We ran HISS on Cl on C's site next to interstitial C in 4H-SiC in P63mc (on the hexagonal site of C, net spin 0 μB at charge +1 and 1 μB at charge 0, in a metastable form at charge +1) (remark: it has rearranged away from the named sites; such values missed their lab check) and found that its PL FWHM (0 K, hole capture, initial charge 0) is 0.47 eV.